1. OH/H-terminated AlN(10-10) (one OH on each surface Al, one H on each surface N), band of the antisymmetric Hf-N stretch of N bonded to two C and Hf (mixed with the rock of CH3 bonded to N; skeletal bend at N bonded to two C and Hf; 2 modes per cell) at the reacting site after the step O-H* + Hf(NMe2)4 → O-Hf(NMe2)3* + HNMe2, 0.9 nm² surface cell: r2SCAN+rVV10 (remark: noisy force constants; the product may have lower forms) interatomic force constant along the bond axis, from the Cartesian Hessian 14.7 eV/Å², weight of the assigned motion in the band 37 %
2. cubic Ni (space group Fm-3m, cubic), freestanding 0.8-nm-thick (111)-oriented thin film, conduction along [1-21] at 300 K, 4 atomic planes thick: RPBE on rescaled PBEsol geometries (remark: not checked against measurements) width-normalized ballistic conductance 14.8 G₀/nm, ballistic conductance per unit cross-sectional area 1.39 ×10¹⁵ S/m², ballistic conductance per area normalized to the bulk value 0.805, electrical conductivity normalized to the bulk value for the same constant relaxation time 0.894, relative contribution of the majority spin channel to the total ballistic conductance 35 %
3. 2H-WSe2 (space group P63/mmc, hexagonal), vacancy–phosphorus defect pair (Vac_Se–P_Se), 2H polytype, at the measured lattice, charge -1, C1 symmetry, local vibrational mode: the 2nd highest of 3: r2SCAN vibrational frequency in the harmonic approximation 352 cm⁻¹
4. perovskite SrZrO3 supercell of 8 formula units with 1 Zr replaced by Ga and another 1 by Ta, lowest-energy arrangement found, stress-free, space group P-1, pseudocubic axes with a ≤ b ≤ c, single domain at 0 K, clamped strain: LDA (remark: the same calculation in r2SCAN+rVV10 missed its lab check) lowest principal static dielectric constant 29.9, median eigenvalue of the static permittivity tensor ε_s 33.3, static dielectric constant κ along the highest-permittivity principal axis 45.4
5. amorphous ternary oxide containing indium and gallium in a mole ratio of 1 to 1, Ga atom (bonded to 4 O at 1.77 to 1.90 Å), quenched, defect-free, sample ID 5: r2SCAN with semicore states (remark: such values missed their lab check; a learned potential made the glass) ⁷¹Ga NMR quadrupolar coupling parameter C_Q 27.0 MHz
6. o-HfO2 (space group Pca21, orthorhombic), substitutional tungsten impurity at the hafnium site, charge -2, spin 1, about C1 symmetry, nucleus: Hf with 7 O at 2.05 to 2.24 Å, 3.39 Å from the atom with the most spin: PBEsol on HSE06 geometries (remark: this charge is never the stable one; the electron may be partly the host's own) atomic spin population (Voronoi partitioning) 0.010 electrons
7. gaseous SrCp, name: (cyclopentadienyl)strontium: binary-encounter-Bethe (BEB) theory on G0W0 levels//ωB97X-D3(BJ) (remark: not checked against measurements) electron-impact TICS at 8 eV 2.32 Å², electron-impact TICS at 10 eV 4.06 Å², electron-impact TICS at 12 eV 5.54 Å², electron-impact TICS at 15 eV 7.79 Å², electron-impact TICS at 20 eV 11.1 Å², electron-impact TICS at 30 eV 15.1 Å²
8. O diffusion along the coincidence interface of Mo(110) with Si-terminated 3C-SiC(111), matched at 6:5 surface cells, rotated by 19.5°, SiC strained by 2.3% and 0.2%: r2SCAN (remark: this method missed its lab check; an idealized interface; the path in the bulk is nearly flat, and its top is unsure) minimum activation energy over directions, referenced to bulk diffusion 1.66 eV, ΔQ + E_seg for the direction of lowest activation energy, with ΔQ = Q_gb − Q_bulk -0.75 eV
9. amorphous SiCN:H dielectric whose H atomic fraction is 21% (represented by Si46N32C26H28), reaction Si-N + HCl → Si-Cl + H-N of one molecule with one Si-N bond, at one 1.71 Å bond picked for a low transition state and as typical, with the attacked Si bonded to 1 H and 3 N, and the leaving N to 1 H and 2 Si at angles of 92° and 131° to the bond: transition-state theory on r2SCAN+rVV10 (remark: not checked against measurements; the glass is a bond-switching model; this glass's gap and easiest reactions may be those of defects; may be several orders of magnitude too high; the highest of 2 saddles; the attacked bond doesn't fully break; no tunnelling or back reaction) log10 of the rate constant in s⁻¹ from the pre-reaction complex at 25 °C 10.2, log10 of the number of reactions per bond per second at 25 °C when equilibrated with the gas at 1 bar 10.2
10. a Si vacancy with N in place of C beside it near the interface of nitrided SiO2 on the polar faces of 4H-SiC, 3.2 Å into the 4H-SiC from interface 1, the Si face, (0001), of 4H-SiC against nitrided SiO2: r2SCAN (remark: one site in one model; a broken-symmetry spin state; the same calculation in HSE06 missed its lab check) trap energy E_T − E_V for the 0/-1 transition, with E_V of 4H-SiC 1.09 eV
11. aqueous cleavage of the Si-B bond of SiF3-BH3⁻ (a cluster model of boron-doped silicon) by HF, 3 additional explicit H₂O, etchant at 1 mol L⁻¹, associative reaction path: DLPNO-CCSD(T)/CBS//B3LYP-D4 plus ωB97M-V/SMD solvation (remark: this method missed its lab check) ΔG‡(25 °C, largest rise from reactants or any earlier minimum) 123.6 kJ mol⁻¹, lg(k/s⁻¹) per bond from Eyring theory at 25 °C and c(etchant) = 1 mol/L -8.9
12. hexagonal La2O3 (space group P-3m1), Hf on La's site next to Zr on La's site, charge +1, spin 1/2, about Cs symmetry, nucleus: La with 7 O at 2.38 to 2.89 Å, 3.49 Å from the atom with the most spin, mean of 2 alike: PBEsol on HSE06 geometries (remark: this charge is never the stable one) atomic spin population (Voronoi partitioning) 0.097 electrons
13. a shorted capacitor of wurtzite AlN (0001) between Al(111) electrodes, 8 cation planes thick, fcc Al strained to fit the film, abrupt single-domain model, polarized from bottom to top, with one N vacancy in the layer of cation plane 2 from the bottom, one per 58 Å², neutral cell: PBEsol on r2SCAN+rVV10 geometries (remark: not checked against measurements; an electrode reconstructed) formation energy of a vacancy with respect to N2 at 0 K, without correction 4.97 eV
14. V_O–S complex near the a-La2O3/a-SiO2 interface, at a depth of 0.5 Å in amorphous La2O3 from interface 1: HSE06 (remark: one site in one model) net spin moment of the cell at charge +1 1 μB, nearest-neighbour distance of the S atom (S–Si), q = +1 2.095 Å, intrinsic atomic orbital charge, S atom, q = +1 -0.37 e, Hirshfeld spin moment of the O atom carrying the most spin, charge state +1 0.62 μB
15. ordered Hf0.5Zr0.5O2 (space group Pc, monoclinic), substitutional iron impurity at the hafnium site, spin-polarized, total moment 4 μB at charge state +2 and 5 μB at charge state +1, not the lowest-energy structure but a metastable one at charge state +2: DD-r2SCAN + one-dimensional multiphonon theory with HSE06 coupling (remark: the same atoms are lower as another defect; may be a broken-symmetry spin state; the spin is unsure; the host also self-traps holes; from an extrapolated curve; such values missed their lab check badly, and real capture can be far faster) hole-capture cross section of the +1 charge state at 300 K, direct multiphonon process 2.7e-16 cm²
16. amorphous In-Ga-Zn oxide (In:Ga:Zn = 1:4:1), Ga atom (bonded to 4 O; 3.60 Å from the defect) at interstitial H (charge +1; as a hydroxyl; nearest metals Ga at 2.3 Å, In at 2.5 Å, In at 2.5 Å, Ga at 2.6 Å and Ga at 2.8 Å): r2SCAN (remark: not checked against measurements; a learned potential made the glass; without the cell's charged background, about 0.2 eV higher per unit of positive charge; with the core hole its sign may differ) initial-state Ga 1s binding energy relative to the average for gallium in the defect-free film -0.08 eV, Ga 1s binding energy shift in the initial-state approximation, relative to the same atom without the defect 0.04 eV
17. bare (111) surface of Cu2O, ordered monolayer of the carboxylic acid C12H24O3 (R-COOH → RCOO* + H*, R = 11-hydroxyundecyl, H* on a surface anion), molecules packed at 4.84 per nm², 3 to a cell: rev-vdW-DF2 (remark: a non-stoichiometric surface may be more stable; not every molecule is bonded to the surface; protons moved, so the layer isn't quite the equation's product; includes a rearrangement of the surface) average number of bonds to the surface 0.67 per molecule, average O–Cu bond length (molecule–surface) 1.85 Å
18. regular O atom near the interface of SiO2 on Si0.5Ge0.5(001) strained to Si, 0.1 Å into the Si0.5Ge0.5 from interface 2, total charge +1, reaction: H in a bond of the channel → H on the interface's O: HSE06 (remark: one path at one site in one model; more than one step, with one saddle converged; not checked against measurements) E_TS − E_IS 1.57 eV, reverse activation energy 1.61 eV
19. the reaction MoH2Cp2(g) + 1/3 NH3(g) → Mo(s) + 1/4 CH2CHCCH(g) + 3 CH3CCH(g) + 1/6 N2(g): r2SCAN+rVV10//rev-vdW-DF2 (remark: this method missed its lab check, putting depositions too far uphill) electronic contribution to the reaction energy 4.99 eV, thermodynamic driving force as ΔG of reaction at 200 °C, each gas at 1 bar 2.81 eV, thermodynamic driving force as ΔG of reaction at 300 °C, each gas at 1 bar 2.38 eV, thermodynamic driving force as ΔG of reaction at 400 °C, each gas at 1 bar 1.94 eV
20. MgO, scandium–scandium defect pair (Sc_Mg–Sc_Mg), most stable configuration of each charge state: HSE06 (remark: the supercell may bias an open shell's anisotropy; not checked against measurements) lowest principal value of the elastic dipole tensor for q = +1, E_F = E_VBM (positive = expansive) 7.9 eV, P_2 (principal elastic dipole components ordered P_1 ≤ P_2 ≤ P_3, positive = expansive), q = +1, E_F = E_VBM 9.2 eV, P_max(q = +1, E_F = E_VBM), largest eigenvalue of the elastic dipole tensor (positive = expansion) 12.7 eV
21. perovskite-phase BaTiO3 with Sr occupying 4 of the Ba sites and Zr occupying 4 of the Ti sites in 8 formula units, single SQS, zero stress, space group P1, pseudocubic axes with a ≤ b ≤ c: LDA (remark: not checked against measurements; includes local shifts around the defects) mean polar off-centring of titanium along the a axis 0.052 Å, average Ti polar off-centering along b 0.109 Å, mean polar off-centring of titanium along the c axis 0.062 Å
22. reaction Si3H8* → SiH3SiH2SiH2* + H* on Si-terminated CoSi2(111) precovered with 2.7 Me-amd per nm², 1.49 nm² cell, Me-amd: N,N'-dimethylacetamidinate: harmonic transition-state theory on r2SCAN+rVV10//rev-vdW-DF2 (remark: the same calculation in rev-vdW-DF2 missed its lab check on clean surfaces' barriers; the layer has a lower arrangement that the search missed) log10 k_f(200 °C) in s⁻¹ 5.2, log10 k_f(300 °C) in s⁻¹ 6.3, log10 k_f(400 °C) in s⁻¹ 7.1, log₁₀ of the reaction probability per gas-surface collision at 300 °C, without blocking by the layer -6.3
23. ZrSi2 (space group Cmcm), Na on Zr's site: RPBE on r2SCAN geometries (remark: not checked against measurements) defect formation energy of dissolved Na, chemical potentials fixed by bulk Na and bulk Zr 3.35 eV
24. amorphous SiO2 with 4.1 OH per nm², band of the bend of OH bonded to Si (mixed with the Si-O stretch of OH bonded to Si; the lower in wavenumber of 2 such; one mode per cell) at the reacting site before the step O-SiHCl2* + H2O → O-SiHCl(OH)* + HCl (earlier: SiHCl3 binds at O-H and loses Cl as HCl), 1.5 nm² cell: PBEsol (remark: such values missed their lab check in r2SCAN+rVV10; one small patch, and a learned potential made the glass) vibrational frequency in the harmonic approximation 992 cm⁻¹